Calculated properties

Q: What does DFT-PBEsol give for a (010)-oriented surface of La2ZnSi (lanthanum zinc silicide) (space group P21/m) (10.3 Å thick film)?
A: The electron work function is 2.91 eV.

Q: What does DFT (r2SCAN) give for a (100)-oriented surface of SnGe4 (tin germanide) (space group I41/a) (9.2 Å thick hydrogen-passivated film)?
A: The surface energy γ relative to the bulk crystal and gas-phase H2 is 0.431 J/m².